DFT results

- MoCrIr6 (P4/mmm): MS0 (remark: doubtful: it includes the strain energy of another functional's geometry) enthalpy of formation -0.28 eV/atom
- Ba4SbTe2I (Fmmm): HSE calculated band-gap energy 1.21 eV
- La2CuAu3Sb4 (P-4m2): DFT-LDA (remark: doubtful) average DOS within approximately ±0.2 eV of the Fermi level 0.320 states/eV per atom
- Cd3BN3 (P4/mmm): WC average DOS within approximately ±0.2 eV of the Fermi level 0.083 states/eV per atom, shear modulus (VRH average) 34.93 GPa, Hill-averaged Young's modulus 95.61 GPa, elastic constant C11 210.1 GPa, elastic constant C12 96.07 GPa, elastic constant C13 75.69 GPa